Formula  Symmetry  System  Functional  Theoretical energy band gap [eV]
Li2SiS3  Cmc2_1  -  HSE06  4.13
Bi3SeS2  P-3m1  -  rev-vdW-DF2  0.00
CaSeO4  Pnma  -  r2SCAN  4.69
KLi2FeO3  Cmcm  -  HSE06  4.48
Sc2O2S  P6_3/mmc  -  GW (G0W0 from HSE06)  4.13
potassium niobium tungsten oxide (KNbWO6)  Ima2  -  r2SCAN+rVV10  3.67
lithium tin fluoride (Li2SnF6)  P-31m  -  r2SCAN  6.32
zinc tin oxide (ZnSn2O5)  Cmcm  -  HSE06  2.74
YSb3S6  P2_1/m  -  GW (G0W0 from HSE06)  1.97
BaRu6Rh6Si6  R-3m  no spin  r2SCAN  0.00
sodium iridium fluoride (NaIrF5)  C2/c  -  r2SCAN  0.76
Cs5AgO2Te  P4/mmm  -  HSE06  2.23